Calculated properties

formula	system	theory	remark	large-signal permittivity along b over ±1 MV/cm	polarization change ΔP along b under a field of 1 MV/cm applied in the stiffer sense [μC/cm²]	b-axis energy storage density (ESD) at 1 MV/cm in the stiffer sense [J/cm³]	P(1 MV/cm) − P(0) along the softer sense of b [μC/cm²]	stored energy density U under an electric field of 1 MV/cm in the more polarizable sense along b [J/cm³]
zinc- and antimony-doped TiO2 anatase (1 Zn and 2 Sb in place of titanium in 16 formula units)	most stable of the configurations tested, unstressed C2 structure, axes as in ideal anatase with a ≤ b, single-domain constant-strain values at 0 K	DFT (LDA)	the same calculation in r2SCAN+rVV10 missed its lab check	40.8	3.52	1.75	3.54	1.77